{"formula": "GaAlAsSb", "sg": "P3m1", "xc": "PET-MAD-S 1.6 (machine-learned potential)", "C44 [GPa]": 31.49, "Poisson's ratio (Voigt–Reuss–Hill average)": 0.251, "Vickers hardness (empirical model) [GPa]": 5.247, "longitudinal wave velocity of the polycrystalline aggregate [km s⁻¹]": 4.719, "shear sound speed (polycrystalline) [km s⁻¹]": 2.720, "Debye temperature (elastic) [K]": 303.8}
{"formula": "NaNCO", "sg": "Cmcm", "xc": "HSE06+D3(BJ)", "cell volume per atom [Å^3/atom]": 14}
{"formula": "Ba2CaSeO6", "sg": "Fm-3m", "xc": "PBEsol", "calculated lowest direct bandgap [eV]": 2.362}
{"formula": "hafnium indium nitride Hf₂InN", "sg": "P6₃/mmc", "xc": "OFR2", "cell volume per atom [Å^3/atom]": 16}
{"formula": "lithium titanium selenide Li₂TiSe₃", "sg": "Imm2", "xc": "PBEsol", "static relative permittivity": 9}
{"formula": "PbB₂HfS₆", "sg": "R3̄", "xc": "MACE-MPA-0 (machine-learned potential)", "C44 [GPa]": 19.50, "Poisson's ratio (Voigt–Reuss–Hill average)": 0.322, "longitudinal wave velocity of the polycrystalline aggregate [km s⁻¹]": 4.352, "shear sound speed (polycrystalline) [km s⁻¹]": 2.228, "Debye temperature (elastic) [K]": 265.3}
{"formula": "Al₃InAsSb₃", "sg": "Cm", "xc": "r2SCAN", "cell volume per atom [Å^3/atom]": 29}
{"formula": "BaAu2SnTe4", "sg": "I222", "xc": "HSE06", "calculated VBM–CBM gap [eV]": 0.9}
{"formula": "In₄BP₃Sb₂", "sg": "Cm", "xc": "r2SCAN+rVV10", "remark": "doubtful: the gap is so narrow that the bands may be inverted", "hole effective mass mh* harmonically averaged over directions [m_e]": 0.100}
{"formula": "WSi", "sg": "Amm2", "xc": "LDA", "calculated VBM–CBM gap [eV]": 0.0}
{"formula": "potassium lithium yttrium iodide K₂LiYI₆", "sg": "R3", "xc": "PET-MAD-S 1.6 (machine-learned potential)", "cell volume per atom [Å^3/atom]": 41}
{"formula": "strontium hafnium selenide Sr₂HfSe₄", "sg": "Pbam", "case": "on the lattice of Sr2HfS4", "xc": "r2SCAN", "minimum optical phonon frequency ω_min at the Γ point (imaginary modes negative) [cm⁻¹]": 35.62}
{"formula": "trigonal AgC2N3", "sg": "P3121", "case": "+6.75% shear strain between [0001] and [11-20]", "xc": "r2SCAN", "average high-frequency dielectric constant": 3.621, "long-wavelength refractive index n∞ averaged over polarisation directions": 1.903}
{"formula": "MgCN2", "sg": "R-3m", "xc": "PET-OMAD-S (machine-learned potential)", "minimum optical phonon frequency ω_min at the Γ point (imaginary modes negative) [cm⁻¹]": 240.1}
{"formula": "ordered HgSe₀.₂₅Te₀.₇₅", "sg": "P4̄m2", "xc": "r2SCAN", "formation energy per atom [eV per atom]": -0.2}
{"formula": "GeSb₂Se₄", "sg": "R3̄m", "case": "at 1.5 GPa", "xc": "rVV10", "cell volume per atom [Å^3/atom]": 26}